Simulation summary

Calculations on Nb₂O₅ (#59) (+2.4% biaxial strain parallel to (001)) with DFT (PBE) yield a longest distance from O to its first shell of neighbours of 2.274 Å and a strain normal to the (001) plane of -1.239 %.